When TlFeF₃ (Cmmm, No. 65) is calculated with r2SCAN+U, the me* along a is 0.40 m0, the conduction-band effective mass along b is 0.42 m0 and the electron mass parallel to the c-axis is 0.73 m0.
When YMg₆Zn₂ (P4/mmm, No. 123) is calculated with r²SCAN, the bulk resistivity times mean free path along the axis where the product is largest is 14.7 ×10⁻¹⁶ Ω m².